Calculated properties

| crystal | symmetry | functional | result |
|---|---|---|---|
| Sc2Al3 | Fdd2, no. 43 | r2SCAN meta-GGA | C11 176 GPa; C12 43.6 GPa; C13 38.9 GPa; C22 144 GPa; C23 51.9 GPa; C33 157 GPa |
| Ca2NiAl4Si2 | I4/mmm, no. 139 | r2SCAN meta-GGA | C11 164 GPa; C12 37.7 GPa; C13 37.3 GPa; C33 134 GPa; C44 51.0 GPa; C66 53.4 GPa |
| C14H8Cl2O2 | P2/c | r2SCAN+rVV10 | C44 3.5 GPa; C55 7.7 GPa; C66 6.1 GPa; C15 -1.8 GPa; C25 -1.0 GPa; C35 -3.4 GPa |
| CuFe2Rh3S8 | R3m, no. 160 | r2SCAN meta-GGA | C11 181 GPa; C12 82.2 GPa; C13 71.2 GPa; C33 148 GPa; C44 44.3 GPa; C14 0.8 GPa |
| LaFeO2(O2) | P-1, no. 2 | r2SCAN+U | C24 -6.1 GPa; C25 7.5 GPa; C26 2.5 GPa; C34 -28.3 GPa; C35 19.7 GPa; C36 3.0 GPa |
| NiSn3 | P6_3/m, no. 176 | r2SCAN meta-GGA | C11 101 GPa; C12 44.4 GPa; C13 45.0 GPa; C33 116 GPa; C44 41.5 GPa |
| Ca3NiZn3 | C2/m, no. 12 | r2SCAN meta-GGA | C46 2.7 GPa |
| V3FeAs4 | Pm, no. 6 | r2SCAN meta-GGA | C46 -6.9 GPa |
| C4H14F5InN2 | Ibam | r2SCAN+rVV10 | C44 17.6 GPa; C55 10.0 GPa; C66 15.7 GPa |
| Sr2ZnGa | P21/m | r2SCAN meta-GGA | C46 2.7 GPa |
| CaZnIn | P6_3/mmc, no. 194 | r2SCAN meta-GGA | C11 125 GPa; C12 28.2 GPa; C13 21.8 GPa; C33 52.9 GPa; C44 31.5 GPa |
| WMo | P4/nmm, no. 129 | r2SCAN meta-GGA | C11 480 GPa; C12 228 GPa; C13 178 GPa; C33 535 GPa; C44 124 GPa; C66 172 GPa |